r2SCAN gives O at the Rh(111)/TaN(0001) coincidence interface with N-terminated WC-type TaN (one solute atom per 1.00 nm², with TaN strained 1.5% and 1.5% to fit a 16:13 surface-cell match at 13.9° rotation) (remark: this method missed its lab check; an idealized interface, with no sites tried inside the TaN; the fracture surfaces are metastable; the host has moments that may be an artifact) a Rice-Wang ΔW_sep per solute, solute retained on the cleaved Rh surface (< 0 embrittling) of -1.99 eV and a ΔW_sep (solute on the Rh fracture surface) of -0.32 J/m². ωB97M-V//ωB97X-D3(BJ) predicts that the gas-phase dissociation HfPh(OMe)3⁺ (rearranged) → HfPh(OMe)2 + OCH3⁺ (rearranged) (remark: not checked against measurements) has a fragmentation energy at 0 K of 4.66 eV. r2SCAN gives V₂GeC MAX phase (r2SCAN-relaxed structure) a ⟨v_F⟩ of 4.05 ×10⁵ m/s. PBEsol gives the band of the symmetric N-H stretch of hydrogen-bonded NH2 bonded to Hf and Si (one mode per cell) at the reacting site before the step N-HfCl3* + NH3 → N-HfCl2(NH2)* + HCl (earlier: HfCl4 binds at N-H and loses Cl as HCl) on β-Si₃N₄(0001) with 6.0 NH₂/nm² and 6.0 NH/nm² (cell area 1.5 nm²) (remark: such values missed their lab check in r2SCAN+rVV10) a harmonic frequency of 3244 cm-1. r2SCAN+rVV10 gives one HCl molecule in Si₄₂C₁₀O₆₄ model of amorphous silicon oxycarbide containing 9 at.% carbon and no hydrogen (energetically preferred site in one glass model, centered 3.31 Å from the nearest atom of the unperturbed network, closest approach H–O at 2.15 Å, guest at rest) (remark: the glass is a bond-switching model; for the intact gas, which may also react with the glass) an overall charge on the molecule by Bader partitioning of 0.01 e, an intramolecular bond distance of 1.289 Å, a maximum displacement d_max of any glass atom of 0.03 Å and a ΔE_strain of the amorphous host of 0.02 eV. HSE06 on r2SCAN geometries predicts that Bi-doped Ge (Fd-3m, 8.1×10²⁰ cm⁻³, 1.85 at.% substitutional Bi) (neutral dopants on a regular lattice, r2SCAN cell of the dopant-free crystal, SOC off, L valley used for the CBM) (remark: not checked against measurements; the sampled k-points may miss some valleys) has an E_F − E_C (undoped host with the same number of electrons in jellium) of 0.435 eV. HSE06 on r2SCAN geometries gives a Zn atom (bonded to 4 O; 3.90 Å from the defect) at an O vacancy (charge 0; the missing O was bonded to 1 In, 1 Ga and 2 Zn; nearest metals In at 1.5 Å, Ga at 1.8 Å, Zn at 2.2 Å, Zn at 2.7 Å and Ga at 3.5 Å) in amorphous InGaZnO₄ quenched at 3 K/ps (remark: such values missed their lab check; a learned potential made the glass; includes a lasting rearrangement of the glass) a QCC C_Q for Zn-67 of 21.8 MHz. r2SCAN-D4//ωB97X-D3(BJ) predicts that the gas-phase abstraction Al(CH3CH(CH3)O)(CH3)2 + CH3 → Al(CH3CH(CH3)O)(CH2)(CH3) + CH4 has an enthalpy change of the reaction at 298 K of -22.6 kJ/mol.